- BaAuF (barium gold fluoride) (P4/nmm, no. 129), (101)-oriented surface: DFT-r2SCAN γ_surf 0.38 J/m^2
- Mn4Ni8OS11 (P63mc, no. 186), gap: HSE06, wavelength: 193, period: 100, width: 30, height: 150: Meep, on r2SCAN with the gap of HSE06 WGP extinction ratio at 193 nm 36.6 dB, wire-grid polarizer transmittance at 193 nm 25 %
- As2Mo3Te2 (R3m, no. 160): r2SCAN+rVV10 formation enthalpy -0.28 eV per atom
- CaPtO3 (Cmcm): DFT-HSE06 calculated band gap 3.09 eV
- PbHgSe2 (lead mercury selenide) (P3m1, no. 156): r2SCAN+rVV10 shear modulus of elasticity 11 GPa, modulus of elasticity 32 GPa
- Ga2MoN4 (gallium molybdenum nitride) (R-3, no. 148): DFT-r2SCAN formation enthalpy -0.41 eV per atom
- Zr-Pd-Pt compound ZrPd2Pt (Cmcm, no. 63): DFT-r2SCAN formation enthalpy -0.94 eV per atom
- 2H-SiC (P63mc), temperature: 300: DFT-r2SCAN κ_L along the highest-κ direction at room temperature (r2SCAN, BTE) 501.34 W m-1 K-1, average lattice thermal conductivity κ_L at room temperature without isotope scattering (Boltzmann transport equation, r2SCAN) 537.61 W m-1 K-1, fractional four-phonon contribution to the inverse lifetime of heat-carrying phonons at room temperature from Boltzmann transport theory at the r2SCAN level 1.2 %, MFP below which phonons contribute 50% of κ_lat at room temperature (r²SCAN, BTE) 947.6 nm, aa component of the lattice thermal conductivity tensor at room temperature (BTE with r2SCAN force constants) 501.34 W m-1 K-1, r2SCAN lattice thermal conductivity κ_L in the b direction at room temperature from the phonon Boltzmann equation 501.34 W m-1 K-1; vs expt.: SiC (hexagonal α, P63mc): thermal conductivity 490 W/(m K) (single crystal, in the basal plane, 298 K)